First-principles data

P at an interstitial site (P_i) in ScPdPt6 in #123 was studied in r2SCAN, where its relaxation volume Ω_rel of an interstitial phosphorus atom equals 21.6 Å3 and its Δμ_tot of the cell upon incorporation of a single P atom equals 0.00 μ_B.